DFT results

crystal; symmetry; case; method; remark; result
CrV2WN4; P-6m2; -; LDA; -; DOS within ~0.4 eV of EF 0.513 states/eV per atom
Pd3Ni4Ge4; Imm2; Sb substituting for Ge (9-fold site), 1 in 12; rev-vdW-DF2; doubtful: it includes the strain energy of another functional's geometry; ΔE_sub 0.87 eV